4H-SiC (P6_3mc, hexagonal), Ta interstitial defect (Ta_i), total magnetic moment 1 μB for q = +4 and 0 μB for q = +3 by r2SCAN (remark: the same atoms are lower as another defect; an unsure charge correction; one charge would lose its carrier to a band; such barriers missed their lab check, and real ones can be far lower) -> classical hole capture barrier at charge +3 from the configuration coordinate diagram 0.16 eV, non-radiative hole-capture barrier by Marcus theory, starting from charge state +3 0.16 eV
wurtzite GaN (P63mc), interstitial Ag, net spin 1 μB at charge +2 and 0 μB at charge +1 by DD-r2SCAN (remark: such barriers missed their lab check, and real ones can be far lower) -> classical hole capture barrier at charge +1 from the configuration coordinate diagram 0.00 eV, non-radiative hole-capture barrier by Marcus theory, starting from charge state +1 0.00 eV